When Sn3Ge4C [P3m1] is calculated with r²SCAN, the cell volume per atom is 24.0 Å^3/atom.

When GaYO$_2$Se [P4mm] is calculated with TM (remark: doubtful: the cell isn't fully relaxed), the m$_h$* (harmonic average over directions) is 0.631 m_0.

We ran PET-MAD-S 1.6 (machine-learned potential) on VTa4NbC6 [P3m1] and found that its lowest optical phonon frequency at Γ (imaginary shown as negative) is 68.10 1/cm.

When Rb$_3$KBr$_4$F$_4$ [Amm2] is calculated with GGA-PBEsol, the m$_h$* (harmonic average over directions) is 2.178 m_0, the polycrystalline shear modulus in the Voigt-Reuss-Hill approximation is 8.18 GPa, the Hill-averaged Young's modulus is 21.81 GPa, the highest zone-center phonon frequency of the computed cell is 299.7 1/cm, the Poisson's ratio (Voigt–Reuss–Hill average) is 0.333 and the longitudinal sound speed in the polycrystalline material is 2.960 km/s.

We ran HSE on Sc$_2$LuS$_4$ [C2/m] and found that its cell volume per atom is 20.9 Å^3/atom.

We ran GGA-PBEsol on TiCoSi [P4/nmm] (remark: without LO-TO splitting) and found that its maximum zone-center phonon frequency (no LO-TO splitting) is 430 1/cm.

When In$_4$BAs$_5$ [R3m] is calculated with PET-OMat-S (machine-learned potential), the cell volume per atom is 26.5 Å^3/atom.

When LaYSeS [R3m] is calculated with HSE12s, the cell volume per atom is 24.4 Å^3/atom.

We ran PET-OMat-S (machine-learned potential) on HgSb$_2$Te$_2$Cl$_2$ [C2/m] and found that its lowest optical phonon frequency at Γ (imaginary shown as negative) is 17.46 1/cm.

When rhombohedral KNbO3 [R3m] is calculated with r²SCAN, the static dielectric constant ε$_0$ is 33.8. In experiments on KNbO3 (Amm2), the static permittivity is 700 (293 K, approximate value).

When PbCa$_4$Te$_5$ [I4/mmm] is calculated with r2SCAN+SOC (remark: doubtful: it includes the strain energy of another functional's geometry), the formation energy per atom is -1.61 eV/atom.

We ran HSE03 on TiNH [F-43m] (+3% shear, axes [001] and [110]) (remark: without LO-TO splitting) and found that its maximum zone-center phonon frequency (no LO-TO splitting) is 1232 1/cm.

We ran MS-PBEl on Cu$_4$ZrMg [F-43m] and found that its formation energy per atom is -0.19 eV/atom.

When LaAgO [P4/nmm] is calculated with r²SCAN, the cell volume per atom is 21.4 Å^3/atom.

When InFe$_5$ [P-3m1] is calculated with PET-OMat-S (machine-learned potential), the formation energy per atom is 0.12 eV/atom.

When Sc$_2$SeTe$_2$ [R-3m] (+2.25% shear, axes [1-100] and [11-20]) is calculated with r2SCAN+rVV10 (remark: without LO-TO splitting), the maximum zone-center phonon frequency (no LO-TO splitting) is 271 1/cm.